First-principles data

a free-standing (100) film of 6 cation layers cut from rutile (P42/mnm) GeO2, 2×2 cell, with 3 H2O taken up on each face per 51 Å² cell by r²SCAN+rVV10 (remark: the same calculation in HSE06 missed its lab check; sensitive to the arrangement of H; the k-mesh can miss a band edge) => ionisation energy (from the bulk band edge, mean of both faces) 6.78 eV
a free-standing (10-10) film of 6 cation layers cut from wurtzite (P63mc) GaN, 2×1 cell, bare, doped with 1 Al for Ga per 33 Å² cell, dopants in the middle layers by one-shot HSE06 on r²SCAN+rVV10 orbitals and geometries (remark: not checked against measurements; the k-mesh can miss a band edge) => ionisation energy (mean of both faces) 6.51 eV, electron affinity (mean of both faces) 3.60 eV, computed band gap (counting any surface states) 2.9 eV
vacuum-separated Hf0.5Zr0.5O2 (201) slab containing 8 cation planes and constructed from the antipolar orthorhombic structure (space group Pbca), Miller indices referred to a 10.0 × 5.2 × 5.1 Å cell, alternating Hf and Zr planes, 6 H2O adsorbed per 75 Å² cell on each surface by one-shot HSE06 on r²SCAN+rVV10 orbitals and geometries (remark: not checked against measurements; some molecules are loosely bound and turn easily; sensitive to the arrangement of H; the k-mesh can miss a band edge) => ionisation energy (face with the higher vacuum level) 7.64 eV, ionisation energy (face with the lower vacuum level) 7.41 eV, electron affinity (face with the higher vacuum level) 1.92 eV, electron affinity (face with the lower vacuum level) 1.70 eV, computed band gap (counting any surface states) 5.7 eV
a free-standing (001) film of 6 cation layers cut from monoclinic (P21/c) Hf0.5Zr0.5O2, Hf and Zr in alternate planes, 2×1 cell, bare, doped with 1 Zn for Hf and 1 O vacancy per 53 Å² cell, dopants in the outermost cation layer at the face with the lower vacuum level before doping by one-shot HSE06 on r²SCAN+rVV10 orbitals and geometries (remark: not checked against measurements; the k-mesh can miss a band edge) => ionisation energy (face with the higher vacuum level before doping) 8.46 eV, ionisation energy (face with the lower vacuum level before doping) 7.95 eV, electron affinity (face with the higher vacuum level before doping) 3.24 eV, electron affinity (face with the lower vacuum level before doping) 2.73 eV, computed band gap (counting any surface states) 5.2 eV